Formula, Symmetry, Case, Method, Result
Zn2CdS2Se, No. 21, +1% isotropic strain within the (001) plane, DFT-PBEsol, volume per atom 20 Å³ per atom
Ni2B, No. 194, -, DFT-PBEsol, C33 399.9 GPa; C44 88.30 GPa; Poisson's ratio (Voigt–Reuss–Hill average) 0.366; isotropic aggregate VP 6.348 km s⁻¹; S-wave velocity of the polycrystalline material 2.914 km s⁻¹; ΘD (elastic) 470.8 K